With r2SCAN+rVV10, we obtain for monoclinic Hg2As3Br in C2/c (absolute temperature 300 K) a median heat-carrier speed in the most thermally conductive direction of 1.0 km s⁻¹ and a median τ of heat-carrying phonons along the κ_max direction of 7.5 ps. Calculations on monoclinic MnSbSe4 in P2/m (absolute temperature 300 K) with r2SCAN+rVV10 yield a median vg (heat carriers, lowest-κ direction) of 1.0 km s⁻¹ and a median heat-carrier lifetime in the least thermally conductive direction of 40 ps. With r2SCAN+rVV10, we obtain for monoclinic thallium zirconium sulfide Tl2ZrS3 in P2_1/m (absolute temperature 300 K) a median vg (heat carriers, lowest-κ direction) of 1.1 km s⁻¹ and a median heat-carrier lifetime in the least thermally conductive direction of 14 ps. Calculations on tetragonal Cu3YBa2O6 in P4/mmm (absolute temperature 300 K) with r2SCAN yield a median vg (heat carriers, lowest-κ direction) of 1.9 km s⁻¹ and a median heat-carrier lifetime in the least thermally conductive direction of 23 ps. With r2SCAN, we obtain for trigonal AlPbIO6 in P312 (absolute temperature 600 K) a median heat-carrier speed in the most thermally conductive direction of 1.9 km s⁻¹ and a median τ of heat-carrying phonons along the κ_max direction of 2.1 ps. With r2SCAN, we obtain for monoclinic CaGeP2O8 in C2/c (absolute temperature 300 K) a median vg (heat carriers, lowest-κ direction) of 2.2 km s⁻¹ and a median heat-carrier lifetime in the least thermally conductive direction of 6.0 ps. With r2SCAN, we obtain for B19 PtV (absolute temperature 300 K) a median vg (heat carriers, lowest-κ direction) of 1.9 km s⁻¹ and a median heat-carrier lifetime in the least thermally conductive direction of 27 ps. With r2SCAN, we obtain for hexagonal barium platinate (BaPtO3) in P6_3mc (absolute temperature 300 K) a median heat-carrier speed in the most thermally conductive direction of 4.8 km s⁻¹ and a median τ of heat-carrying phonons along the κ_max direction of 5.0 ps.